Simulation summary

cubic Mg6SnO8 [Fm-3m, #225] / MACE-MPA-0 (machine-learned potential) / lowest optical-branch frequency at the BZ center (negative for an imaginary mode): 149.8 cm⁻¹
orthorhombic K2NaH2F [Cmcm, #63] / MS0 / atomic volume: 18.5 Å^3/atom
cubic Sr4Zn [Pm-3m, #221] / DFT-LDA (remark: doubtful) / electronic density of states near the Fermi level (within about 0.2 eV): 1.487 states/eV per atom
Hf3ScTa4Ga4 [I4mm] / r²SCAN / mass density: 11.70 g cm⁻³ / mean nearest-neighbor separation: 2.785 Å / unit-cell edge length a: 5.498 Å / lattice parameter c: 14.87 Å / mean nearest-neighbour (NN) distance of scandium for a coordination number of 9: 3.013 Å / mean nearest-neighbour (NN) distance of hafnium for a coordination number of 9: 3.000 Å
Cs3RbCl4 [Cmmm] / MS1 / atomic volume: 42.6 Å^3/atom
monoclinic Ag2CdGeSe3Te [Cm, #8] / vdW-DF2 / lowest optical-branch frequency at the BZ center (negative for an imaginary mode): 22.68 cm⁻¹
Zr3NbO8 [P-43m] / GGA-PBEsol (remark: without LO-TO splitting) / top zone-centre optical mode: 650 cm⁻¹
monoclinic ordered Mg0.75Zn0.25Se0.5Te0.5 [C2, #5] / r²SCAN / atomic volume: 28.7 Å^3/atom
tetragonal ordered Cs1.5K0.5S [P-4m2, #115] / DFT-LDA / hole eff. mass (directional harmonic avg.): 2.020 m_0
SnZnSe2 [R3m] / DFT-LDA / calculated band gap: 0.22 eV
orthorhombic GeSe2 [Fdd2, #43] / MACE-MPA-0 (machine-learned potential) / atomic volume: 31.4 Å^3/atom
monoclinic CoAuBi3 [P21/m, #11], (001)-plane biaxial strain: +2%, cell clamped out of plane / PET-OMat-S (machine-learned potential) / E_strained − E_unstrained: 6.829 meV per atom / mean in-plane stress σ_∥ (positive = tensile): 2.029 GPa